DFT results

Crystal; Space group; System; Method; Remark; Result
Li2PtAl; F-43m; -; DFT (r2SCAN); -; bulk modulus B0 91 GPa
Pt6CuTe; No. 225; -; r2SCAN+rVV10; -; magnetic moment per atom 0.00 μB/atom
Hf5ZrC6; C2/m; -; DFT (r2SCAN); -; "crystal density 11.61 g/cm³; energy above the lowest-energy combination of other phases 2 meV atom⁻¹; cohesive energy Ec 8.00 eV per atom; density of states at the Fermi energy 0.12 per eV per atom"
PbBiCuO2Te; No. 129; -; r2SCAN+rVV10; -; "crystal density 9.14 g/cm³; energy above the lowest-energy combination of other phases 27 meV atom⁻¹; cohesive energy Ec 3.85 eV per atom"
NiIr2Sn6; Immm; -; DFT (r2SCAN); -; "crystal density 10.16 g/cm³; energy above the lowest-energy combination of other phases -4 meV atom⁻¹; cohesive energy Ec 4.52 eV per atom; density of states at the Fermi energy 0.29 per eV per atom"
NiIr3Si4; No. 6; hydrogen in an interstitial position; DFT (r2SCAN); -; ΔM_tot of the cell on adding one H atom 0.00 μ_B
Co4Ni5Ge; No. 65; -; DFT (r2SCAN); the magnetic order is undecided; "highest magnetic moment on any atom 2.02 μ_B; net magnetization 1.04 T; absolute spin polarisation at the Fermi level 64 %; min(E_non-FM) − EFM 0.0 meV per magnetic atom"
Nb4CN2; No. 139; -; DFT-PBEsol; -; E_f -0.98 eV per atom
SrLuMgGa2S6F; P312; -; r2SCAN+U ΔSCF, scaled to measurement; -; estimated position of the lowest-energy 4f–5d absorption of trivalent cerium 2.57 eV
ScMo3; No. 129; -; DFT (r2SCAN); -; "crystal density 7.88 g/cm³; energy above the lowest-energy combination of other phases 11 meV atom⁻¹; cohesive energy Ec 5.22 eV per atom; density of states at the Fermi energy 0.38 per eV per atom"
Ti3Mo2Tc2; No. 139; (110)-oriented surface; DFT (r2SCAN); -; surface energy σ 2.54 J/m2
YZrP2; No. 123; -; DFT (r2SCAN); -; E_f -1.65 eV per atom
Li3Sb(OH)6Cl2; R-3m; (01-15) surface; DFT (r2SCAN); -; surface energy σ 0.29 J/m2
AcNbO4; I41/a; -; DFT (r2SCAN); -; "crystal density 6.94 g/cm³; energy above the lowest-energy combination of other phases -104 meV atom⁻¹; cohesive energy Ec 6.96 eV per atom"
CaCu5-type SrCu5; P6/mmm; -; DFT (r2SCAN); -; "crystal density 7.16 g/cm³; energy above the lowest-energy combination of other phases 0 meV atom⁻¹; cohesive energy Ec 3.59 eV per atom; density of states at the Fermi energy 0.47 per eV per atom"
Ti2TcBe; No. 123; (103)-oriented surface; DFT (r2SCAN); -; workfunction 4.31 eV
Cr7C5; C2/m; -; DFT (r2SCAN); -; E_f 0.04 eV per atom
TiZnAl5As7; No. 1; -; r2SCAN+rVV10; -; "crystal density 4.01 g/cm³; energy above the lowest-energy combination of other phases 99 meV atom⁻¹; cohesive energy Ec 3.86 eV per atom"
AlGeSe; No. 166; -; HSE06+D3; -; volume per atom 23.2 A^3/atom
SrGe2; P-3m1; (01-11) surface; DFT (r2SCAN); -; workfunction 3.72 eV
La11AgNb4O28; No. 6; -; hybrid DFT (HSE06); -; magnetic moment per atom 0.00 μB/atom
CaPbTe2; No. 141; -; r2SCAN+rVV10; -; magnetic moment per atom 0.00 μB/atom
CsBeAl2SbTe3; C2221; -; HSE06+D3; -; E_f -0.57 eV per atom
Bi2W3O12; No. 173; -; r2SCAN+U+rVV10; -; magnetic moment per atom 0.00 μB/atom